DFT results

- Σ75 (7-51)[11-2] symmetric tilt grain boundary in rock-salt MgO: DFT-PBEsol (remark: from thin grains and few k-points, so it can be tenths of an eV off; the two grains' band edges are offset, which narrows the gap) highest occupied level relative to the bulk valence band maximum 0.30 eV, lowest empty level relative to the bulk conduction band minimum -0.76 eV
- β-Si<sub>3</sub>N<sub>4</sub>(0001) slab capped with 6.0 NH<sub>2</sub>/nm² and 6.0 NH/nm², etch step (*N)2(*NH)SnF + H2O(g) → (*N)2SnF(OH)···*NH2 (H2O adding across the Sn-N back bond (to *NH); Sn in place of the reacting Si atom), computational cell spanning 1.50 nm² in the surface plane: r2SCAN+rVV10 (remark: charges from the smooth valence density) Bader charge of the reacting Sn atom at the transition state 2.34 e, Bader charge of the reacting N atom at the transition state -1.75 e, Bader charge of the reacting O atom at the transition state -1.30 e, Bader charge of the reacting H atom at the transition state 0.58 e
- aqueous conversion of [Mn(C6H5N3)(H2O)5]²⁺ (octahedral, sextet, ligand bound by 1 ring N, protonated at ring N) to [Mn(C6H5N3)(H2O)6]²⁺ (pentagonal bipyramidal, sextet, ligand bound by 1 ring N, protonated at ring N), balanced by liquid water; ligand, in any protonation state: benzotriazole: r2SCAN-D4/SMD//B3LYP-D4 with no outer waters (remark: not checked against measurements) standard Gibbs energy change at 25 °C 23.1 kJ/mol
- m-ZrO<sub>2</sub>, Ga substitutional on Zr, -1 charge state, 1 × 10²⁰ defects per cm³, at 300 K within the relaxation time approximation, excluding scattering by free carriers: PBEsol (partly with r2SCAN force constants) + T-matrix and Boltzmann transport (remark: the same calculation in r2SCAN missed its lab check on dopants that give free carriers; the defect's scattering is probably a little low; the host's anharmonic force constants fit less well than usual) phonon frequency (below which 50% of the heat is carried) 2.7 THz, phonon mean free path (below which 50% of the heat is carried) 23 nm
- thiophene adsorbed on bare Rh(111), coverage 1.01 per nm², reacted: its S on 2 Rh, 1 of its C on 2 Rh, 3 of its C on 1 Rh, rearranged, and in the adsorbate 1 S-C bond opened: r2SCAN+rVV10 (remark: this method missed its lab check; other products may be lower) reactive adsorption energy from the gas (negative if exothermic) -3.65 eV
- otherwise H-terminated Si(001)-2×1, gain peak (mostly the Ge-H stretch of GeH bonded to Ge and two Si) in the infrared difference spectrum (after less before, reacting groups only, field normal to the surface, 20 cm-1 line width) of the step NH3(g) → NH2* + H* (at the two atoms of one dimer (bare Ge and bare Ge)), cell covering 2.4 square nanometres: r2SCAN+rVV10 (remark: the product may have lower forms) harmonic wavenumber 2074 cm-1
- gas-phase reaction Al(CH3)Cl2 → Al(CH3)Cl + Cl: optB88-vdW//PBE0-D3(BJ) (remark: not checked against measurements) reaction enthalpy at 298 K 474.3 kJ/mol
- a-In–Ga–Zn–O with cation ratio In:Ga:Zn = 2:3:1, O atom (neighbours Zn at 1.97 Å (which has 4 O), In at 2.13 Å (5 O), In at 2.25 Å (6 O), In at 2.49 Å (4 O); 2.1 Å from the defect) at an O vacancy (charge +1; the missing O was bonded to 2 In and 1 Ga; nearest metals In at 1.7 Å, Ga at 1.8 Å, In at 2.5 Å, Ga at 2.9 Å and Zn at 3.0 Å): HSE06 on r2SCAN geometries (remark: a learned potential made the glass; this form is never the stable one in HSE06) net s spin on the atom (in its PAW sphere) 0.010 electrons, net p spin on the atom (in its PAW sphere) 0.067 electrons
- S-doped Σ7 (321)[-111] symmetric tilt grain boundary of fcc Cu, substituted for Cu, areal solute concentration 1.05 atoms/nm²: DFT-r2SCAN shortest S-Cu distance 2.29 Å, Bader charge of the S solute -0.81 e, expansion normal to the boundary, relative to the clean one 0.00 Å
- H-covered Ge(001)-2×1, reaction Si2H6(g) + H* → SiH3* + SiH4(g) (exchange with a surface group; the two bonds swap partners) at a surface Ge atom, 2.56 nm² cell: ωB97M-V//r2SCAN+rVV10 with a CCSD(T) cluster correction (remark: not checked against measurements) activation barrier (from the adsorbed state) 2.54 eV, transition-state energy (relative to the separated reactants) 2.04 eV, reverse barrier (from the adsorbed products) 2.77 eV, overall barrier (largest rise from any state to a later one, desorption included) 2.54 eV
- gaseous AlCl(NHMe), name: chloro(methylamido)aluminium: r2SCAN-D4//ωB97X-D3(BJ) (remark: not checked against measurements) vertical ionization energy 8.26 eV, adiabatic ionization energy 7.33 eV, vertical electron affinity 1.05 eV, adiabatic electron affinity 1.52 eV, anion vertical detachment energy 1.97 eV
- clean (101) facet of anatase-phase TiO<sub>2</sub>, ordered monolayer of the sulfonic acid C12H26O3S (R-SO3H → RSO3* + H*, R = dodecyl, H* on a surface anion), areal density 5.17 nm⁻², 2-molecule supercell: rev-vdW-DF2 (remark: this kind of calculation missed its lab check; such changes were mostly too negative) change in work function on coating (the step in the vacuum level, with no band bending) -0.89 eV